First-principles data

When B2H6 adsorbed on α-cristobalite SiO2(101) with 4.9 F per nm² (coverage 0.61 per nm², intact) is calculated with r2SCAN+rVV10 (remark: not checked against measurements), the adsorption energy (negative if bound) is -0.25 eV.
We ran r2SCAN+rVV10//rev-vdW-DF2 on SiH3Cl adsorbed on Si-terminated NbSi2(10-12) precovered with 9.1 Cl per nm² (1.53 nm² cell) (remark: the same calculation in rev-vdW-DF2 missed its lab check on clean surfaces; the surface itself rearranges; the layer rearranges into a lower form than its reference; an adsorbed state may be short-lived; the layer has a lower arrangement that the search missed; the search may have missed a lower arrangement of the layer; may include a further rebuilding of the surface) and found that its adsorption energy (negative if bound) is -0.29 eV.
When C2H6 on hydroxyl-covered rutile SnO2 (110) with μ1-OH and bridging OH densities of 4.7 and 4.7 nm⁻², respectively (molecular adsorbate, areal density 0.78 nm⁻²) is calculated with ωB97M-V//r2SCAN+rVV10 (remark: not checked against measurements; depends on the slab's thickness), the adsorption energy (negative if bound) is -0.27 eV.
We ran r2SCAN+rVV10//rev-vdW-DF2 on SiH3CH3 adsorbed on Co/Si-terminated CoSi(100) precovered with 20.5 Co per nm² (1.17 nm² cell) (remark: the same calculation in rev-vdW-DF2 missed its lab check on clean surfaces; the energy of spin polarization is rev-vdW-DF2's; a pose with a barely broken bond is lower; an adsorbed state may be short-lived; it may split as it lands; the slab's lower magnetic state isn't used) and found that its adsorption energy (negative if bound) is -2.28 eV.
We ran r2SCAN+rVV10//rev-vdW-DF2 on CH3OH* on dmpd-precovered Ru(10-15) (1.2 dmpd/nm²) (1.69 nm² cell, dmpd: 2,4-dimethylpentadienyl) (remark: the same calculation in rev-vdW-DF2 missed its lab check on clean surfaces) and found that its adsorption energy (negative if bound) is -1.11 eV.
When NiCl2 adsorbed on Al/Ni-terminated NiAl(110) precovered with 7.5 Cl per nm² (0.94 nm² cell) is calculated with rev-vdW-DF2 (remark: this method missed its lab check on clean surfaces; an adsorbed state may be short-lived), the adsorption energy (negative if bound) is -2.27 eV and the change in adsorption energy from the clean surface (positive if weaker) is 0.83 eV.
When adsorbed Si3H8 on the silicon-terminated (111) surface of NiSi2 already bearing 7.8 CO per square nanometer (1.15 nm² surface supercell) is calculated with r2SCAN+rVV10//rev-vdW-DF2 (remark: the same calculation in rev-vdW-DF2 missed its lab check on clean surfaces; the surface itself rearranges; the layer rearranges into a lower form than its reference; an adsorbed state may be short-lived; the layer has a lower arrangement that the search missed; the layer is metastable), the adsorption energy (negative if bound) is -0.57 eV and the change in adsorption energy from the clean surface (positive if weaker) is -0.06 eV.
We ran r2SCAN+rVV10//rev-vdW-DF2 on MoOF4(ads) on NH-precovered Mo(110) with a NH areal density of 10.7 × 10^14 cm⁻² (1.12 nm² surface supercell) (remark: the same calculation in rev-vdW-DF2 missed its lab check on clean surfaces) and found that its adsorption energy (negative if bound) is -2.97 eV.
We ran r2SCAN+rVV10//rev-vdW-DF2 on Br adatom on Si-precovered (11.8 per nm²), Si-terminated Mo3Si(110) (1.35 nm² surface supercell) (remark: the same calculation in rev-vdW-DF2 missed its lab check on clean surfaces; the surface itself rearranges) and found that its adsorption energy (negative if bound) is -3.17 eV and its change in adsorption energy from the clean surface (positive if weaker) is -0.20 eV.
When adsorbed SiH3N(CH3)2 on the silicon-terminated (111) surface of CoSi2 already bearing 6.3 CH2CHCH2 per square nanometer (1.12 nm² surface supercell) is calculated with r2SCAN+rVV10//rev-vdW-DF2 (remark: the same calculation in rev-vdW-DF2 missed its lab check on clean surfaces; the surface itself rearranges; the search may have missed a lower arrangement of the layer), the adsorption energy (negative if bound) is -0.40 eV.
When ZnEt2 adsorbed on amorphous Ta2O5 with 4.7 OH per nm² (coverage 0.79 per nm², intact) is calculated with RPBE-D3//r2SCAN+rVV10 (remark: not checked against measurements; one small patch, and a learned potential made the glass; the surface is metastable, as it has a lower form), the adsorption energy (negative if bound) is -0.88 eV.
When EtSH adsorbed on bare tetragonal W2N(001), of the β-Mo2N type (molecular adsorbate, areal density 0.68 nm⁻²) is calculated with r2SCAN+rVV10 (remark: this method missed its lab check; the surface is metastable, as it has a lower form; at best metastable, as a reacted form is lower in r2SCAN+rVV10), the adsorption energy (negative if bound) is -1.64 eV.
When Ir(EtCp)(chd) adsorbed on Ir(111) precovered with 5.6 NH per nm² (1.61 nm² cell, chd: 1,3-cyclohexadiene) is calculated with optB88-vdW//rev-vdW-DF2 (remark: the same calculation in rev-vdW-DF2 missed its lab check on clean surfaces; the layer rearranges into a lower form than its reference; the search may have missed a lower arrangement of the layer), the adsorption energy (negative if bound) is -1.01 eV.
When W(CO)6 on fluorinated rutile TiO2(110) (5.2 terminal F and 5.2 bridging F per nm²) (molecular adsorbate, areal density 0.87 nm⁻²) is calculated with RPBE-D3//r2SCAN+rVV10 (remark: not checked against measurements; the gap nearly closes, so it's sensitive to the cell and method; depends on the slab's thickness; the surface is metastable, as it has a lower form), the adsorption energy (negative if bound) is -0.46 eV.
We ran HSE06-D3//r2SCAN+rVV10 on HfCp(NMe2)3 adsorbed on bare wurtzite ZnO(10-10) (molecular adsorbate, areal density 0.54 nm⁻²) (remark: not checked against measurements; partly dissociated, with a bond stretched by over 18%) and found that its adsorption energy (negative if bound) is -3.04 eV.
We ran rev-vdW-DF2//r2SCAN+rVV10 on Ta(NtBu)(NEt2)3 adsorbed on Si(111), with one Cl on each top Si atom (coverage 0.65 per nm², intact) (remark: not checked against measurements; the gap nearly closes, so it's sensitive to the cell and method) and found that its adsorption energy (negative if bound) is -0.72 eV.
We ran RPBE//rev-vdW-DF2 on WOF4 on silicon-terminated tetragonal WSi2(112) with a pre-existing N(CH3)2 coverage of 3.2 per nm² (1.24 nm² surface supercell) (remark: the same calculation in rev-vdW-DF2 missed its lab check on clean surfaces) and found that its adsorption energy (negative if bound) is 0.22 eV and its change in adsorption energy from the clean surface (positive if weaker) is 0.23 eV.
When AlH(CH3)2 adsorbed on Al/Sc-terminated Al3Sc(111) precovered with 8.6 CH3 per nm² (1.16 nm² cell) is calculated with optB88-vdW//rev-vdW-DF2 (remark: the same calculation in rev-vdW-DF2 missed its lab check on clean surfaces), the adsorption energy (negative if bound) is -0.72 eV.
We ran optB88-vdW//rev-vdW-DF2 on SiI4 bound to the Si-terminated (210) face of HfSi (unit cell with b < c < a) (remark: the same calculation in rev-vdW-DF2 missed its lab check; an adsorbate has partly split; a pose with a barely broken bond is lower; some starts fell apart, so it may be short-lived) and found that its adsorption energy (negative if bound) is -3.50 eV and its formation energy (against HI(g), SiH4(g) and H2(g)) is -6.23 eV.
When Al(CH3)3 adsorbed on Al-terminated Al3Ta(110) precovered with 3.6 N(CH3)2 per nm² (1.4 nm² cell) is calculated with r2SCAN+rVV10//rev-vdW-DF2 (remark: the same calculation in rev-vdW-DF2 missed its lab check on clean surfaces; it may split as it lands), the adsorption energy (negative if bound) is -0.57 eV.
We ran rev-vdW-DF2 on SiH3Cl adsorbed on Si-terminated tetragonal MoSi2(112) precovered with 4.0 N(CH3)2 per nm² (1.24 nm² cell) (remark: this method missed its lab check on clean surfaces) and found that its adsorption energy (negative if bound) is -0.31 eV and its change in adsorption energy from the clean surface (positive if weaker) is 0.03 eV.
When Cu(iPr-amd) adsorbed on Al/Cu-terminated η2-CuAl(001) (axes b < c < a) (iPr-amd: N,N'-diisopropylacetamidinate) is calculated with RPBE//rev-vdW-DF2 (remark: the same calculation in rev-vdW-DF2 missed its lab check), the adsorption energy (negative if bound) is -2.65 eV and the formation energy (against Cu(s), CH4(g), NH3(g) and H2(g)) is 8.21 eV.
We ran HSE06-D3//r2SCAN+rVV10 on dicobalt hexacarbonyl tert-butylacetylene adsorbed on Ge(100)-(2×1), with one Cl on each dimer atom (molecular adsorbate, areal density 0.78 nm⁻²) (remark: not checked against measurements) and found that its adsorption energy (negative if bound) is -0.67 eV.
We ran r2SCAN+rVV10//rev-vdW-DF2 on Rh(CH2CHCH2)3(ads) on H-precovered Rh(211) with an H areal density of 11.2 × 10^14 cm⁻² (1.78 nm² surface supercell) (remark: the same calculation in rev-vdW-DF2 missed its lab check on clean surfaces; the slab's lower magnetic state isn't used) and found that its adsorption energy (negative if bound) is -3.24 eV.
When SiBr2 on a ScSi(010) surface terminated by both Sc and Si atoms (indexed with c < a < b) is calculated with RPBE//rev-vdW-DF2 (remark: the same calculation in rev-vdW-DF2 missed its lab check), the adsorption energy (negative if bound) is -2.56 eV and the formation energy (against HBr(g), SiH4(g) and H2(g)) is -2.69 eV.
We ran HSE06-D3//r2SCAN+rVV10 on CHF3 adsorbed on fluorinated bixbyite In2O3(111) with 3.4 bridging F per nm² (molecular adsorbate, areal density 0.56 nm⁻²) (remark: not checked against measurements) and found that its adsorption energy (negative if bound) is -0.44 eV.
When MoO2Cl2 adsorbed on Cu(100) with 0.5 ML Cl in fourfold hollow sites, c(2×2) (molecular adsorbate, areal density 0.99 nm⁻²) is calculated with rev-vdW-DF2 (remark: not checked against measurements), the adsorption energy (negative if bound) is -0.35 eV.
We ran optB88-vdW//rev-vdW-DF2 on AlH3(N(CH3)3) adsorbed on Al/Ir-terminated IrAl(110) precovered with 9.8 F per nm² (1.02 nm² surface supercell) (remark: the same calculation in rev-vdW-DF2 missed its lab check on clean surfaces; the surface itself rearranges; a bond is so stretched that an adsorbate may be little more than its pieces; the layer rearranges into a lower form than its reference; it may split as it lands; the layer has a lower arrangement that the search missed; the search may have missed a lower arrangement of the layer; may include a further rebuilding of the surface) and found that its adsorption energy (negative if bound) is -4.93 eV.
We ran rev-vdW-DF2 on adsorbed SiHCl3 on the mixed Ru/Si-terminated (110) surface of CsCl-type RuSi with a precoverage of 14.4 Si atoms per nm² (0.97 nm² surface supercell) (remark: this method missed its lab check on clean surfaces) and found that its adsorption energy (negative if bound) is -0.41 eV.
When Ru(acac)3 adsorbed on Al-terminated RuAl(100) precovered with 4.3 C2H5 per nm² (1.61 nm² cell, acac: acetylacetonate) is calculated with RPBE//rev-vdW-DF2 (remark: the same calculation in rev-vdW-DF2 missed its lab check on clean surfaces), the adsorption energy (negative if bound) is 4.38 eV and the change in adsorption energy from the clean surface (positive if weaker) is 5.25 eV.
When GaMe3 adsorbed on fluorinated α-Al2O3(0001), with 5.1 terminal F and 5.1 bridging F per nm² (molecular adsorbate, areal density 0.73 nm⁻²) is calculated with RPBE-D3//r2SCAN+rVV10 (remark: not checked against measurements; partly dissociated, with a bond stretched by over 18%; at best metastable, as a reacted form is lower in r2SCAN+rVV10; a bond of the surface opens), the adsorption energy (negative if bound) is -0.73 eV.
We ran rev-vdW-DF2//r2SCAN+rVV10 on β-phase Si3N4(10-10) with 4.5 NH2 and 4.5 NH per square nanometre and O3 adsorbed on it (molecular adsorbate, areal density 0.76 nm⁻²) (remark: not checked against measurements; the gap nearly closes, so it's sensitive to the cell and method; at best metastable, as a reacted form is lower in r2SCAN+rVV10) and found that its adsorption energy (negative if bound) is -0.79 eV.